gaseous CaS⁺, doublet, cation of: calcium monosulfide by ωB97X-D3(BJ) -> Ca-S internuclear distance 2.433 Å